compound  space group  case  theory  result
BeCd4S5  R3m, No. 160  -  GW (G0W0@r2SCAN)  calculated minimum direct band gap 2.422 eV
O2Se  Pmc21, No. 26  (100) in-plane biaxial strain of -1.5%  HSE06+D3  calculated minimum direct band gap 5.516 eV; median energy of optical excitations 9.161 eV; strain-induced change in total energy 1.535 meV per atom; mean in-plane normal stress in the tension-positive convention -0.743 GPa